Compound & Space group & Case & Functional & H adsorption energy (r2SCAN) [eV] \\
\hline
Nb6PtCu (100) & Pm-3 & slab: large & r2SCAN & -0.95 \\